Calculated properties

* PdGe3Te4 (Imm2): r2SCAN+rVV10 resistivity times mean free path along worst axis 29.7 ×10⁻¹⁶ Ω m²
* Zr4AuAlN2 (P-6m2): r2SCAN meta-GGA nearest neighbours (Zr–N) 2.26 Å, nearest neighbours (Zr–Au) 2.94 Å, nearest neighbours (Zr–Al) 2.98 Å
* ScCoGa5 (P4/mmm): r2SCAN meta-GGA interband ε2 (0.5 eV) 39, interband ε2 (0.75 eV) 30, interband ε2 (1 eV) 24, interband ε2 (1.25 eV) 24, interband ε2 (1.5 eV) 22, interband ε2 (2 eV) 22
* Y2NiGa (P4/mmm): r2SCAN meta-GGA mean Bader basin volume (Y) 16.4 Å³, mean Bader basin volume (Ni) 23.8 Å³, mean Bader basin volume (Ga) 27.6 Å³
* In7Sn2Bi3 (P2/m): r2SCAN+rVV10 formation energy 0.1 eV/atom
* CoPtSn4 (P4/mmm): r2SCAN meta-GGA volume 21 Å³/atom
* LaY2Pt2AgIn3 (Amm2): r2SCAN meta-GGA elastic constant (C11) 115 GPa, elastic constant (C12) 79.0 GPa, elastic constant (C13) 74.8 GPa, elastic constant (C22) 141 GPa, elastic constant (C23) 60.5 GPa, elastic constant (C33) 146 GPa
* Zr4C3 (C2/m): r2SCAN meta-GGA states at the Fermi level 0.32 per eV per atom